At the r²SCAN+rVV10 level, a surface Cu atom (bonded to 9 Cu, and to O of the adsorbate; 0.1 Å above the adsorbate-free surface's top heavy atom) beside intact adsorbed PO(OMe)3 on adsorbate-free Cu(111) (θ = 1.14 nm⁻²) shows a shortest bond length Cu-Cu of 2.53 Å, a longest bond length Cu-Cu of 2.56 Å and a bond length Cu-O (to the adsorbate) of 2.08 Å.